DFT results

PBEsol predicts that Ge2Pb [Imm2] has a lowest optical phonon at the zone centre (negative if imaginary) of 32.81 cm⁻¹.

r2SCAN gives Hf2N2S [P63/mmc] a lowest optical phonon at the zone centre (negative if imaginary) of 51.00 cm⁻¹, a mean lattice thermal conductivity at 300 K of 19.09 W/(m K), a lattice thermal conductivity across the c axis at 300 K of 22.97 W/(m K), a lattice thermal conductivity along the c axis at 300 K of 11.33 W/(m K) and a mean lattice thermal conductivity at 300 K with a single isotope of each element of 19.35 W/(m K).

PBEsol predicts that MoO12Y6 [R-3] (-1.5% uniaxial deformation along [11-20]) has a lowest optical phonon at the zone centre (negative if imaginary) of 107.0 cm⁻¹, a mean electronic relative permittivity of 4.918 and a long-wavelength refractive index (mean over directions) of 2.217.

PBEsol gives HfN4VZr2 [P-6m2] a lowest optical phonon at the zone centre (negative if imaginary) of 113.4 cm⁻¹, a resistivity from phonons at 300 K (in the basal plane) of 94.32 μΩ cm, a resistivity from phonons at 300 K (along c) of 37.63 μΩ cm, an electron-phonon coupling constant λ of 0.600 and an electrons' mean free path at 300 K of 2.665 nm.

r2SCAN gives ordered Mg0.5Hg0.5O [P63/mmc] (remark: doubtful: two programs disagree under PBEsol) a lowest optical phonon at the zone centre (negative if imaginary) of 19.83 cm⁻¹.

MACE-MPA-0 (machine-learned potential) gives HfIrPdSc [F-43m] a lowest optical phonon at the zone centre (negative if imaginary) of 75.22 cm⁻¹.

PET-MAD-S 1.6 (machine-learned potential) gives P2Ta [P6/mmm] (remark: doubtful: it relaxed to a cell whose proportions differ from the given one's by over 8%) a lowest optical phonon at the zone centre (negative if imaginary) of -175.0 cm⁻¹.

PBEsol predicts that TaPd2P2 [P-3m1] has a lowest optical phonon at the zone centre (negative if imaginary) of 118.5 cm⁻¹.